ordered ZnGe0.5Si0.5N2 (I-42m), under uniaxial strain of -1% in the [001] direction by PBEsol → wavenumber of the lowest-lying optical phonon at the Brillouin zone centre (negative if imaginary) 182.0 cm^-1
CaO, applied [110]–[001] shear of +1.8% by PBEsol → wavenumber of the lowest-lying optical phonon at the Brillouin zone centre (negative if imaginary) 271.8 cm^-1, average high-frequency dielectric constant 3.856, mean long-wavelength refractive index 1.964 [observed: unstrained CaO (lime, rock-salt, Fm-3m): refractive index 1.833 (at 656 nm); unstrained CaO (rocksalt, Fm-3m): electronic permittivity 3.33]